Crystal	Space group	Functional	Atomic volume [Å³/atom]
In₆P₃AsSb₂	Pm, No. 6	PBEsol	28.7